Simulation summary

## MoOCl4 adsorbed on α-quartz SiO2(0001) with 9.7 geminal silanols per nm², coverage 0.70 per nm², intact
HSE06-D3//r2SCAN+rVV10 results
remark: the same calculation in r2SCAN+rVV10 missed its lab check
adsorption energy (negative if bound): -0.81 eV